Calculated properties

PET-OMat-S (machine-learned potential) predicts that Ca2Pb (Fm-3m) has a volume of 37.1 Å³/atom.

PBE predicts that Ba$_{3}$Y$_{2}$S$_{6}$ (barium yttrium sulfide) (No. 139) has a volume of 31.1 Å³/atom.